[DD-r2SCAN] β-Ga2O3 [C2/m], interstitial C, net spin 1 μB at charge +3 and 0 μB at charge +2, in a metastable form at charge +2 (remark: one charge is never the lowest (negative U); a lower electronic state was found; one vibration describes it poorly; the host also self-traps holes; such barriers missed their lab check, and real ones can be far lower): classical capture barrier from the configuration-coordinate curves (hole capture at charge +2) = 0.12 eV, Marcus capture barrier (hole capture at charge +2) = 0.06 eV
[DFT (LDA)] Mg-doped anatase TiO2 with 2 Mg substituting for Ti and 2 oxygen vacancies per 8 formula units, most stable of the configurations tested, unstressed P21 structure, axes as in ideal anatase with a ≤ b, single-domain constant-strain values at 0 K (remark: the same calculation in r2SCAN+rVV10 missed its lab check; the anatase cell is probably only metastable; the anatase cell is partly reconstructed): mean static permittivity = 18.4, static permittivity along a = 15.6, static permittivity along b = 17.9, static permittivity along c = 21.9
[B2GP-PLYP-D3(BJ)//ωB97X-D3(BJ)] electron-impact dissociative attachment of MoCl4I gas forming MoCl4 and I⁻ (remark: not checked against measurements): thermochemical threshold energy at 0 K = -1.93 eV
[DFT (r2SCAN)] InGaZnO4 in a low-density amorphous state at 5.24 g/cm³, Ga atom (bonded to 4 O; 3.16 Å from the defect) at an O vacancy holding one H (charge -1; as H on metal; the missing O was bonded to 2 Ga and 1 Zn; nearest metals Ga at 2.0 Å, Ga at 2.2 Å, In at 2.6 Å, Zn at 2.6 Å and Ga at 3.3 Å) (remark: such values missed their lab check; a learned potential made the glass; it may ionize in a larger cell; metals trap two of the electrons, and in HSE06 such forms are almost never as stable as charge +1; the sign means little, as η is near 1): quadrupole coupling C_Q of ⁷¹Ga = 16.7 MHz, field-gradient asymmetry η = 0.94
[RPBE + dilute-defect thermodynamics with r2SCAN vibrations] Al5 W1 [P6_322, hexagonal], Va_W defect (remark: the same calculation in r2SCAN missed its lab check on diffusion in compounds): log10 of the equilibrium concentration per lattice site at 400 °C (stoichiometric crystal) = -13.3, log10 of the equilibrium concentration per lattice site at 400 °C (0.2 at.% excess Al) = -7.6, log10 of the equilibrium concentration per lattice site at 400 °C (0.2 at.% excess W) = -20.3
[ωB97M-V//ωB97X-D3(BJ)] removal of one hydrogen atom from an isolated WHCl molecule to leave WCl (remark: not checked against measurements): bond dissociation energy at 0 K = 3.03 eV
[rev-vdW-DF2] SiI3/Mo(111) adsorption system (remark: some starts fell apart, so it may be short-lived): net Bader charge on the adsorbate = -0.69 e, work function change on adsorption (one adsorbate per 1.2 nm²) = -0.03 eV, highest harmonic wavenumber of the adsorbate = 328 cm-1
[HSE06 on r2SCAN geometries] amorphous Ga-Zn oxide (Ga:Zn = 1:1), O atom (bonded to 1 Ga and 2 Zn; 2.59 Å from the defect) at interstitial H (charge -1; as a hydroxyl; nearest metals Ga at 2.3 Å, Zn at 2.5 Å, Zn at 2.8 Å, Zn at 2.9 Å and Zn at 3.0 Å) (remark: such values missed their lab check; a learned potential made the glass; metals trap two of the electrons, and in HSE06 such forms are almost never as stable as charge +1; includes a lasting rearrangement of the glass): quadrupole coupling C_Q of ¹⁷O = 4.78 MHz
[scalar-relativistic PBE0] isolated system of one neutral potassium atom and one neutral copper atom, lowest state found, head-on (180° c.m. scattering), c.m. energies (remark: not checked against measurements): distance of closest approach (at 1000 eV) = 0.507 Å, distance of closest approach (at 3000 eV) = 0.3383 Å
[optB88-vdW//rev-vdW-DF2] reaction chain-C6* → CCCCC* + C* on Si-terminated tetragonal MoSi2(112), chain-C6: a chain of bare carbon atoms (remark: not checked against measurements; the surface itself rearranges): reaction energy (each species adsorbed separately) = 0.79 eV
[hybrid DFT (HSE06)] Au1 Ca1 In1 [Pnma, orthorhombic], r2SCAN cell and atomic positions, with c > a > b: ballistic conductance per area (across the (001) plane) = 0.353 ×10¹⁵ S/m², ballistic conductance per area (across the (100) plane) = 0.263 ×10¹⁵ S/m², ballistic conductance per area (across the (010) plane) = 0.390 ×10¹⁵ S/m², ballistic conductance per area (across the (110) plane) = 0.364 ×10¹⁵ S/m², ballistic conductance per area (across the (101) plane) = 0.322 ×10¹⁵ S/m², ballistic conductance per area (across the (011) plane) = 0.391 ×10¹⁵ S/m²
[r2SCAN+rVV10//rev-vdW-DF2] reaction Mo((CH3)3CNH)N* → Mo((CH3)3CN)N* + H* on Mo/N-terminated β-Mo2N(001) (remark: the same calculation in rev-vdW-DF2 missed its lab check): activation barrier from the adsorbed reactant = 1.11 eV
[r2SCAN+rVV10] bare silicon (001) wafer surface, 2×1 reconstructed, reaction BH3(g) → BH2* + H* (dissociative adsorption; BH2 goes to the Ge atom and H to the Si atom) at neighbouring atoms of two dimers in one row (bare Si and bare Ge), periodic surface cell, 2.36 nm² (remark: this method missed its lab check on barriers; a higher saddle may lie on the way; the saddle covers only a later part of the step): activation barrier (from the adsorbed state) = 1.14 eV, transition-state energy (relative to the separated reactants) = -1.05 eV, reverse barrier = 0.38 eV
[r2SCAN on r2SCAN+rVV10 geometries] clean Rh(111), surface Rh atom (bonded to 9 Rh, and to C and 2 Co of the adsorbate; level with the adsorbate-free surface's top heavy atom) beside reacted dicobalt hexacarbonyl tert-butylacetylene (split into C10H10Co2O4 (on Rh) and 2 × CO (on Rh)), surface concentration Γ = 1.01 nm⁻² (remark: other products may be lower): Bader charge of Rh (ground state) = -0.05 e, Bader charge of Rh (with the core hole, counting its charge) = -0.16 e
[a collision-limit estimate on CCSD(T)//PBE0-D3(BJ)] gas-phase reaction WF5(NCO) → WF5 + NCO (remark: not checked against measurements): log10 of an upper bound on the high-pressure rate constant in s⁻¹ (200 °C) = -19.6, log10 of an upper bound on the high-pressure rate constant in s⁻¹ (300 °C) = -12.7, log10 of an upper bound on the high-pressure rate constant in s⁻¹ (400 °C) = -7.9
[rev-vdW-DF2] SiH2I2(ads) → SiHI2(ads) + H(ads) on TiSi2(111) (C54 phase, Si termination, Ti precoverage 17.6 nm⁻²), cell cross-section 1.36 nm^2 (remark: this method missed its lab check on clean surfaces' barriers; no saddle, as the path falls straight to the products; a reactant or product has no intact minimum; further bonds break past the saddle): energy of the proposed path's top relative to the gas-phase reactant = -4.59 eV
[HISS] diamond cubic Si [Fd-3m], Sn on Si's site next to interstitial H, net spin 0 μB at charge +1 and 1 μB at charge 0, in a metastable form at charge 0 (remark: one charge is never the lowest (negative U); such values missed their lab check): emission width at 0 K (hole capture at charge 0) = 0.09 eV
[a mean-field microkinetic model on optB88-vdW//rev-vdW-DF2 (worse than guessing on published processes)] thermal ALD recipe for Ru on Ru(0001) (pulse order: (EtC6H5)Ru(1,3-chd), O2), doses: 10 Pa for 2 s then 100 Pa for 10 s, with 5 s purges, PhEt: ethylbenzene, chd: 1,3-cyclohexadiene (remark: this model missed its lab check; the model has no sink for the precursor's carbon, so any that stays limits growth; no growth of Ru, with solid RuO2 favoured; that may be false, as this functional puts deposition too far uphill): net Ru growth per cycle (100 °C) = 0.00 atoms/nm², net Ru growth per cycle (200 °C) = 0.00 atoms/nm²
[transition-state theory with Eckart tunneling on CCSD(T)//ωB97X-D3(BJ)] gas-phase reaction Al(CH3)2Cl + HCl → Al(CH3)Cl2 + CH4 (remark: the same calculation in ωB97M-V missed its lab check on rates): log10 of the rate constant in cm³ molecule⁻¹ s⁻¹ (100 °C, high-pressure limit) = -15.3, log10 of the rate constant in cm³ molecule⁻¹ s⁻¹ (200 °C, high-pressure limit) = -14.9, log10 of the rate constant in cm³ molecule⁻¹ s⁻¹ (300 °C, high-pressure limit) = -14.5, log10 of the rate constant in cm³ molecule⁻¹ s⁻¹ (400 °C, high-pressure limit) = -14.2
[ωB97M-V//ωB97X-D3(BJ)] gas-phase dissociative electron attachment e⁻ + SiCl2(SMe) → SiCl2 + SMe⁻ (remark: not checked against measurements): thermochemical threshold energy at 0 K = -0.04 eV
[CCSD(T)//ωB97X-D3(BJ)] gaseous TeCl(NEtMe), name: chloro(ethylmethylamido)tellurium (remark: not checked against measurements): vertical ionization energy = 8.23 eV, vertical electron affinity = 0.17 eV, adiabatic electron affinity = 1.46 eV, anion vertical detachment energy = 2.83 eV
[hybrid DFT (HSE06)] amorphous InGaZnO4 capped with amorphous SiO2, O atom (bonded to 2 Ga at 1.84 Å and 1 In at 2.34 Å; 1.7 Å from the defect's centre; 3.9 Å into the amorphous InGaZnO4 from the interface) at a Ga vacancy with added H (charge -2; 2.9 Å into the amorphous InGaZnO4 from the interface) in a stack (remark: one small model of the interface; includes a wider rearrangement of the stack): intrinsic-atomic-orbital (IAO) charge of O (ground state) = -0.80 e
[PBE0-D3(BJ)/SMD//B3LYP-D4 with no outer waters] the aqueous equilibrium [NbCl5(H2O)] + Cl⁻ ⇌ [NbCl6]⁻ + H2O (remark: the same calculation in ωB97M-V/SMD missed its lab check; the method's mean absolute error on like measurements is 8.8 log units): log10 of the binding constant at 25 °C = 11.5
[DFT (r2SCAN)] SiC [P63mc], 4H polytype, in shear on (0001) along [1-100], other stresses relaxed: true shear stress (at 1.4% shear strain) = 2.42 GPa, true shear stress (at 3.5% shear strain) = 6.02 GPa, true shear stress (at 7% shear strain) = 11.8 GPa, true shear stress (at 10.5% shear strain) = 17.2 GPa, true shear stress (at 14% shear strain) = 22.1 GPa, true shear stress (at 17.5% shear strain) = 26.3 GPa
[HISS] an O vacancy in amorphous In-Ga-Zn oxide (In:Ga:Zn = 1:4:1), mean over samples (remark: a learned potential made the glass; not checked against measurements): long-range migration barrier from the deepest site (charge +2) = 1.81 eV
[r2SCAN+rVV10 on rev-vdW-DF2 geometries] clean Ag(111), ordered monolayer of the carboxylic acid C9H18O2 (R-COOH → RCOO* + ½ H2, R = octyl), molecular coverage 4.63 nm⁻², 1 per periodic cell (remark: not checked against measurements): reaction energy per molecule (from the uncoated surface and the gas, negative if favourable) = -1.05 eV, work function of the uncoated surface = 4.53 eV
[r2SCAN+rVV10] α-cristobalite SiO2(101) surface with 4.9 single silanol groups per nm², C atom (in C8H21HfO4; bonded to 3 H and C; C-C 1.51 Å; one of 2 alike) of reacted Hf(OEt)4 (turned into C8H21HfO4 (with H from the slab, on O)), surface concentration Γ = 0.61 nm⁻² (remark: other products may be lower): bond length C-H = 1.09 Å, height above the adsorbate-free surface's top heavy atom = 2.2 Å
[a mean-field microkinetic model on r2SCAN+rVV10//rev-vdW-DF2 (worse than guessing on published processes)] thermally driven atomic layer deposition of TiAl on (110)-oriented, aluminum-terminated gamma TiAl via successive Ti(CH3)Cl3, Al(CH3)3 and H2 exposures, doses: 10 Pa for 2 s then 100 Pa for 10 s then 100 Pa for 10 s, with 5 s purges (remark: this model missed its lab check; growth from the precursor alone may be false; the model has no sink for the precursor's carbon, so any that stays limits growth; saturation is unsure, as dense layers rebuild the surface; the slab's lower magnetic state isn't used; no growth of TiAl, with solid TiC favoured; that may be false, as this functional puts deposition too far uphill; the precursor alone deposits more if its residues can form a compound; not yet steady; the outcome rests on a by-product's vapour pressure, which is very unsure): net Al growth per cycle (200 °C) = 0.031 atoms/nm², net Ti growth per cycle (200 °C) = 0.00 atoms/nm²
[transition-state theory on rev-vdW-DF2//r2SCAN+rVV10] Cu2O(100) with 5.6 bridging OH per nm² (a model of copper's native oxide), reaction O-H* + Hf(NO3)4 → O-Hf(NO3)3* + HNO3, 1.43 nm² cell, gas at 10 Pa (remark: this method missed its lab check on sticking probabilities): Arrhenius activation energy of the reaction from the adsorbed state (250 °C) = 0.38 eV, log10 of the rate constant of the reaction from the adsorbed state in s⁻¹ (250 °C) = 9.6, log10 of the reverse rate constant in s⁻¹ (250 °C) = 12.5, log10 of the reaction probability per collision (250 °C) = 0.0
[r2SCAN+rVV10] free-standing rutile (P42/mnm) TiO2(100) slab with 6 cation layers, 2×2 in-plane cell, 2 excess O bonded as peroxide on each of the two surfaces per 54 Å² (remark: not checked against measurements): change from the bulk in the spacing between cation layers 1 and 2 (counted from the surface, mean of both faces) = -0.7 %, change from the bulk in the spacing between cation layers 2 and 3 (counted from the surface, mean of both faces) = 1.5 %, change from the bulk in the spacing between cation layers 3 and 4 (counted from the surface, mean of both faces) = -0.8 %
[detailed balance with unit sticking on rev-vdW-DF2] SiCl2(CH3)2/Ni(111) adsorption system (remark: this method missed its lab check on binding energies): log10 of the desorption rate constant in s⁻¹ (200 °C) = 10.9, log10 of the desorption rate constant in s⁻¹ (300 °C) = 11.7, log10 of the desorption rate constant in s⁻¹ (400 °C) = 12.3
[ωB97X-D3(BJ)] gaseous Zr(O)H2⁻, doublet, anion of: dihydridooxozirconium: harmonic wavenumber (mode 1 of 6 in ascending order) = 329 cm-1, harmonic wavenumber (mode 2 of 6 in ascending order) = 486 cm-1, harmonic wavenumber (mode 3 of 6 in ascending order) = 540 cm-1, harmonic wavenumber (mode 4 of 6 in ascending order) = 919 cm-1, harmonic wavenumber (mode 5 of 6 in ascending order) = 1352 cm-1, harmonic wavenumber (mode 6 of 6 in ascending order) = 1428 cm-1